Computed values

the aqueous cleavage of the Si-C bond of SiF3-CH=CH2 (a cluster model of a low-k film, as made or after a plasma) by F⁻ (with 3 extra explicit water molecules and 1 M etchant, via an associative route other than the lowest route identified) was studied in PBE0-D3(BJ)/SMD//B3LYP-D4 (remark: this method missed its lab check; rough, as a constrained structure stands in for a saddle), where its effective activation Gibbs energy at 25 °C (maximum rise above the lowest preceding minimum, reactants included) equals 110.4 kJ mol⁻¹.